According to r2SCAN+rVV10 with HSE06 band edges, a film of Gd3Ga5O12(110) on AlInAs2(112) [zincblende (110)] (remark: 4f levels left out) has a ΔEv (Gd3Ga5O12 relative to AlInAs2) of -2.41 eV and a ΔEc (Gd3Ga5O12 relative to AlInAs2) of 1.39 eV.
According to HSE06+SOC, the Ga0.9375Al0.0625As/Ge interface grown on AlAs(110) (remark: this method failed a lab check: barrier for electrons) has a ΔEc (Ge relative to Ga0.9375Al0.0625As) of -0.0401 eV.
At the r2SCAN+rVV10 level, a W0.75Mo0.25Te2/PtSe2 van der Waals heterostructure shows an interlayer binding energy per unit area of 16.2 meV/Å², an interlayer distance of 3.67 Å and an interfacial dipole step ΔV of -0.198 eV.
According to r2SCAN+rVV10, the YGa2(11-20)/BaCl2(001) interface (remark: this method failed a lab check: work of separation) has an ideal work of separation (W_sep) of 0.596 J/m^2.
According to a dielectric-dependent hybrid+SOC, the β-Ga2O3/β-Al0.5In0.25Ga1.25O3 interface grown on β-Ga2O3(−201) has a ΔEc (β-Al0.5In0.25Ga1.25O3 relative to β-Ga2O3) of 0.281 eV, a calculated bandgap of β-Ga2O3 of 5.05 eV and a calculated bandgap of β-Al0.5In0.25Ga1.25O3 of 5.18 eV.
According to r2SCAN+rVV10 with HSE06 band edges, a film of CrN(100) on Hg2GeSe4(001) has a ΔEv (CrN relative to Hg2GeSe4) of 0.390 eV and a ΔEc (CrN relative to Hg2GeSe4) of 0.888 eV.
According to r2SCAN+rVV10, the Mo2N(001)/ZnSe(110) interface (remark: this method failed a lab check: work of separation) has an ideal work of separation (W_sep) of 1.40 J/m^2.
At the r2SCAN+rVV10 level, the Nb(111)/BaAgSb(11-20) interface, fit 3 shows a shortest distance across the interface of 2.77 Å and an interface dipole barrier of 0.486 eV.